Simulation summary

At the DFT-r2SCAN level, Y6ScZn2 in C2/m shows a principal EFG component V_zz at the Sc site of -1.35 ×10²¹ V/m², an asymmetry parameter η of the Sc EFG tensor of 0.58, a magnitude of the Sc quadrupole coupling constant of 7.19 MHz, a frequency of the uppermost Sc NQR line of 1.49 MHz, a principal EFG component V_zz at the Zn site of -0.77 ×10²¹ V/m² and an asymmetry parameter η of the Zn EFG tensor of 1.
At the DFT-r2SCAN level, Ni9VSb2 in #123 shows a principal EFG component V_zz at the V site of 1.03 ×10²¹ V/m², an asymmetry parameter η of the V EFG tensor of 0.00, a magnitude of the V quadrupole coupling constant of 1.30 MHz, a frequency of the uppermost V NQR line of 0.278 MHz, a principal EFG component V_zz at the Sb site of 2.81 ×10²¹ V/m² and an asymmetry parameter η of the Sb EFG tensor of 0.00.
At the DFT-r2SCAN level, Ga5CoZr in #123 shows a principal EFG component V_zz at the Zr site of -2.55 ×10²¹ V/m², an asymmetry parameter η of the Zr EFG tensor of 0.00, a magnitude of the Zr quadrupole coupling constant of 10.9 MHz, a frequency of the uppermost Zr NQR line of 3.26 MHz, a principal EFG component V_zz at the Co site of 0.40 ×10²¹ V/m² and an asymmetry parameter η of the Co EFG tensor of 0.00.
At the DFT-r2SCAN level, GaSiP3 in #62 shows a principal EFG component V_zz at the Ga site of -7.46 ×10²¹ V/m², an asymmetry parameter η of the Ga EFG tensor of 0.12, a magnitude of the Ga quadrupole coupling constant of 30.8 MHz, a frequency of the uppermost Ga NQR line of 15.4 MHz, a principal EFG component V_zz at the Si site of -0.54 ×10²¹ V/m² and an asymmetry parameter η of the Si EFG tensor of 0.52.
At the DFT-r2SCAN level, CaRhRuO6 in P-31c shows a principal EFG component V_zz at the Ru site of 1.08 ×10²¹ V/m², an asymmetry parameter η of the Ru EFG tensor of 0.00, a magnitude of the Ru quadrupole coupling constant of 12.1 MHz, a frequency of the uppermost Ru NQR line of 3.62 MHz, a principal EFG component V_zz at the O site of -5.38 ×10²¹ V/m² and an asymmetry parameter η of the O EFG tensor of 0.70.
At the DFT-r2SCAN level, ZrRhSi in Pnma shows a principal EFG component V_zz at the Zr site of -3.82 ×10²¹ V/m², an asymmetry parameter η of the Zr EFG tensor of 0.11, a magnitude of the Zr quadrupole coupling constant of 16.2 MHz, a frequency of the uppermost Zr NQR line of 4.86 MHz, a principal EFG component V_zz at the Rh site of -3.42 ×10²¹ V/m² and an asymmetry parameter η of the Rh EFG tensor of 0.70.
At the r²SCAN+rVV10 level, lanthanum diarsenide in #64 shows a principal EFG component V_zz at the La site of 2.67 ×10²¹ V/m², an asymmetry parameter η of the La EFG tensor of 0.05, a magnitude of the La quadrupole coupling constant of 13.3 MHz and a frequency of the uppermost La NQR line of 2.85 MHz.
According to r²SCAN+U, RhCoZnO4 in #74 has a principal EFG component V_zz at the Zn site of 0.93 ×10²¹ V/m², an asymmetry parameter η of the Zn EFG tensor of 0.01, a magnitude of the Zn quadrupole coupling constant of 2.76 MHz, a frequency of the uppermost Zn NQR line of 0.827 MHz, a principal EFG component V_zz at the Co site of -1.79 ×10²¹ V/m² and an asymmetry parameter η of the Co EFG tensor of 0.37.